Calculated properties

At the HSE06 level, Hf-site Y in ordered Hf<sub>0.5</sub>Zr<sub>0.5</sub>O<sub>2</sub> in P-1 (ordered alloy, chemical potentials referenced to the elemental phases) (remark: a hybrid suits this metal reservoir poorly; not checked against measurements) shows a midgap formation energy of 0.92 eV, a q minimizing the formation energy E<sub>f</sub>(q) at E<sub>F</sub> = E<sub>g</sub>/2 above the VBM of -1 e, a ΔE<sub>f</sub>(q = +1) with the Fermi energy at the VBM of 1.92 eV and a ΔE<sub>f</sub>(q = -1) with the Fermi energy at the VBM of 3.64 eV.
At the rev-vdW-DF2 with HSE06 band edges level, a Pd interstitial in 2H-tungsten(IV) sulfide (using elemental reference phases for the atomic chemical potentials) (remark: a lower state may be missing; not checked against measurements) shows a midgap formation energy of 1.46 eV and a q minimizing the formation energy E<sub>f</sub>(q) at E<sub>F</sub> = E<sub>g</sub>/2 above the VBM of 0.00 e.
According to HSE06, a Cu interstitial in zinc-blende Ge<sub>0.5</sub>Si<sub>0.5</sub> (using elemental reference phases for the atomic chemical potentials) (remark: a lower state may be missing; not checked against measurements) has a midgap formation energy of 1.56 eV, a q minimizing the formation energy E<sub>f</sub>(q) at E<sub>F</sub> = E<sub>g</sub>/2 above the VBM of 1 e, a ΔE<sub>f</sub>(q = +1) with the Fermi energy at the VBM of 1.02 eV and a ΔE<sub>f</sub>(q = 0) with the Fermi energy at the VBM of 1.93 eV.
According to rev-vdW-DF2 with HSE06 band edges, interstitial Au in β-Si3N4 in P63/m (with the pure elements as reservoirs) (remark: a lower state may be missing; not checked against measurements) has a midgap formation energy of 4.25 eV and a q minimizing the formation energy E<sub>f</sub>(q) at E<sub>F</sub> = E<sub>g</sub>/2 above the VBM of 1 e.